{"formula": "C₆H₈O₄", "sg": "P1", "case": "pressurized to 4 GPa", "xc": "MVS", "remark": "doubtful", "reciprocal of the direction-averaged inverse hole effective mass [m₀]": 4.104}